Crystal	Space group	Case	Method	Cell volume per atom [Å^3/atom]
HfRu2IrO8	C2/m	+1.2% uniaxial strain along [100]	PBE	11.3